With HSE06 hybrid DFT, we obtain for the (11-20) surface of CoNiCu2 [R-3m] (3.7 Å film) (remark: doubtful: it includes the strain energy of another functional's geometry) a γ_surf of 1.67 J/m².
Calculations on the (110) rutile F2Mg surface [P4_2/mnm, no. 136] (16.4 Å film) with LDA (VWN) (remark: doubtful: it includes the strain energy of another functional's geometry) yield a γ_surf of 0.82 J/m².
With r2SCAN meta-GGA, we obtain for the (100) IrMgPtTi surface [I-4m2, no. 119] (10.3 Å film) a γ_surf of 2.12 J/m².
With r2SCAN meta-GGA, we obtain for the (010) surface of Ga2NP [Cm] (3.5 Å film) a γ_surf of 0.47 J/m².